Simulation summary

crystal, space group, functional, result
Mg2ZrAl, P4/mmm, r2SCAN, ε2^inter(3 eV) 13; ε2^inter(5 eV) 9.3
Pd8MgP2, "C2/m, #12", r2SCAN, ε2^inter(0.5 eV) 78; ε2^inter(0.75 eV) 53; ε2^inter(1 eV) 37; ε2^inter(1.25 eV) 25; ε2^inter(1.5 eV) 22; ε2^inter(2 eV) 16
Ni2EuSi2, "I4/mmm, #139", r2SCAN, ε2^inter(3 eV) 8.8; ε2^inter(5 eV) 7.4
Fe3W4, "P6/mmm, #191", r2SCAN, ε2^inter(0.5 eV) 124; ε2^inter(0.75 eV) 81; ε2^inter(1 eV) 71; ε2^inter(1.25 eV) 50; ε2^inter(1.5 eV) 42; ε2^inter(2 eV) 30
Hf2CoNi, Fm-3m, r2SCAN, ε2^inter(0.5 eV) 66; ε2^inter(0.75 eV) 46; ε2^inter(1 eV) 25; ε2^inter(1.25 eV) 19; ε2^inter(1.5 eV) 14; ε2^inter(2 eV) 15
GaAuMgLa, "F-43m, #216", r2SCAN, ε2^inter(0.5 eV) 17; ε2^inter(0.75 eV) 24; ε2^inter(1 eV) 36; ε2^inter(1.25 eV) 48; ε2^inter(1.5 eV) 33; ε2^inter(2 eV) 14
Y4AsPS2, P2/m, r2SCAN, ε2^inter(0.5 eV) 4.3; ε2^inter(0.75 eV) 2.7; ε2^inter(1 eV) 1.5; ε2^inter(1.25 eV) 0.82; ε2^inter(1.5 eV) 0.51; ε2^inter(2 eV) 0.49
Ga12PdLa4, "Im-3m, #229", r2SCAN, ε2^inter(0.5 eV) 87; ε2^inter(0.75 eV) 61; ε2^inter(1 eV) 47; ε2^inter(1.25 eV) 44; ε2^inter(1.5 eV) 38; ε2^inter(2 eV) 33
SnTe, Pm-3m, r2SCAN+rVV10, ε2^inter(0.5 eV) 16; ε2^inter(0.75 eV) 16; ε2^inter(1 eV) 14; ε2^inter(1.25 eV) 16; ε2^inter(1.5 eV) 20; ε2^inter(2 eV) 17
NiCa2As2, "C2/m, #12", r2SCAN, ε2^inter(3 eV) 7.0; ε2^inter(5 eV) 7.0
CuPdSe, C2/m, r2SCAN, ε2^inter(3 eV) 9.4; ε2^inter(5 eV) 6.1
GaAg2SrGe, "Imm2, #44", r2SCAN, ε2^inter(3 eV) 13; ε2^inter(5 eV) 5.3